Simulation summary

ordered LiSn0.5Ge0.5Se1.5S0.5 in Cm, no. 8, -1.6% (100) biaxial strain by r²SCAN → energy relative to the unstrained cell 2.895 meV/atom, mean in-plane stress, positive in tension -1.179 GPa
LaScTa2O8 in C2, -3% biaxial strain in the (100) plane by r²SCAN → energy relative to the unstrained cell 22.92 meV/atom, mean in-plane stress, positive in tension -10.38 GPa
HfTi3Si2C6 in P3m1, -1.5% biaxial strain in the (0001) plane by PBEsol → energy relative to the unstrained cell 5.884 meV/atom, mean in-plane stress, positive in tension -5.163 GPa
CaIn2O4 in Fd-3m, -3.6% biaxial strain in the (001) plane, other dimensions held by r2SCAN+rVV10 → energy relative to the unstrained cell 36.01 meV/atom, mean in-plane stress, positive in tension -12.12 GPa
Cu3Au-type MnNi3, uniaxial strain ∥ [001]: +2%, transverse dimensions constant by PET-OMat-S (machine-learned potential) → energy relative to the unstrained cell 3.288 meV/atom, uniaxial stress, positive in tension 4.618 GPa
PNO in Cc, no. 9, +3% (001) biaxial strain by r²SCAN → energy relative to the unstrained cell 4.940 meV/atom, mean in-plane stress, positive in tension 2.490 GPa
InGa3As3N in Pm, no. 6, +3.6% uniaxial strain parallel to [001] by PET-MAD-S 1.6 (machine-learned potential) → energy relative to the unstrained cell 9.376 meV/atom, uniaxial stress, positive in tension 4.016 GPa
C54 titanium disilicide, +1.2% uniaxial strain parallel to [001] by r²SCAN (remark: doubtful) → energy relative to the unstrained cell 2.274 meV/atom
ordered ZrTa0.5Nb0.5O4F in P2, no. 3, biaxially strained by +2.25% in the (001) plane, cell otherwise fixed by r2SCAN+D3(BJ)-ATM → energy relative to the unstrained cell 15.81 meV/atom, mean in-plane stress, positive in tension 7.974 GPa
2-manganese tetraphosphide, biaxially strained by +2% in the (010) plane, cell otherwise fixed by LDA → energy relative to the unstrained cell 14.65 meV/atom, mean in-plane stress, positive in tension 8.041 GPa
CdZnSe2 in P-4m2, -1% biaxial strain in the (001) plane by SevenNet-l3i5 (machine-learned potential) → energy relative to the unstrained cell 0.818 meV/atom, mean in-plane stress, positive in tension -0.493 GPa
FrBe2BO3F2 in R32, no. 155, +1% (0001) biaxial strain by r²SCAN → energy relative to the unstrained cell 1.903 meV/atom, mean in-plane stress, positive in tension 2.159 GPa